First-principles data

- Cu (Fm-3m), adsorbed atomic I on the (100) surface, unreconstructed, with the step along [011], on the vicinal (9 -1 1) surface with terraces 11.4 Å wide, one I per 7.6 Å of step, with I in the terrace's middle, bonded to 4 Cu of the terrace: DFT-PBEsol (remark: converged only to about 0.04 eV) work function change relative to the clean surface -0.18 eV